Computed values

| compound | symmetry | case | method | remark | surface energy γ [J m-2] |
|---|---|---|---|---|---|
| orthorhombic Y4ZnGa3 intermetallic | Imm2, No. 44 | (010) surface plane, 10.7-Å-thick slab | HSE06 | doubtful: it includes the strain energy of another functional's geometry | 1.4 |
| monoclinic NaGaAs (sodium gallium arsenide) | C2/m, No. 12 | (001) surface plane, 7.1-Å-thick slab | HSE06 | - | 0.2 |
| rhombohedral Sc4RhAu2Ag intermetallic | R-3m, No. 166 | (11-20) surface plane, 4.7-Å-thick slab | HSE06 | doubtful: it includes the strain energy of another functional's geometry | 1.2 |
| WAlN2 | P3m1 | (11-20) surface, 7.5 Å film | HSE06 | doubtful: it includes the strain energy of another functional's geometry | 1.6 |
| HfZr2Zn3 | P4/mmm | (110) surface, 9.3 Å film | AM05 | doubtful: it includes the strain energy of another functional's geometry | 2.2 |
| tetragonal PdCu3 intermetallic | I4/mmm, No. 139 | (100) surface plane, 7.4-Å-thick slab | r²SCAN+SOC | doubtful: it includes the strain energy of another functional's geometry | 1.7 |
| hexagonal MgPd3Au3 intermetallic | P63/m, No. 176 | (10-11) surface plane, 7.6-Å-thick slab | PET-OMat-S (machine-learned potential) | - | 1.2 |
| (010) monoclinic Ga2Al3AsSb4 surface | Cm, No. 8 | 6.4-Å-thick slab | r²SCAN+D3(BJ)-ATM | - | 0.8 |
| Au5Al | P-62m | (10-10) surface, 4.3 Å film | EAM (force field) | - | 1.2 |
| rhombohedral Ba4Zn2In intermetallic | R-3m, No. 166 | (10-11) surface plane, 9.8-Å-thick slab | r²SCAN+SOC | doubtful: it includes the strain energy of another functional's geometry | 0.3 |
| orthorhombic NbCoAs (niobium cobalt arsenide) | Pnma, No. 62 | (010) surface plane, 7.4-Å-thick slab | HSE06 | doubtful: it includes the strain energy of another functional's geometry | 2.3 |
| trigonal Rb2LiIrH6 (rubidium lithium iridium hydride) | P-3m1, No. 164 | (11-20) surface plane, 11.8-Å-thick slab | WC | doubtful: it includes the strain energy of another functional's geometry | 0.3 |